## unsupported 12-cation-layer slab model of the (101̄0) surface of α-Al₂O₃ (corundum, R3̄c), Miller indices referred to a 4.8 × 4.8 × 13.0 Å cell, 2 H₂O adsorbed per 62 Å² surface cell on each side
r2SCAN+rVV10 results
remark: not checked against measurements
ΔE vs. bulk α phase (R3̄c) + free H₂O at 0 K: 232.7 meV per cation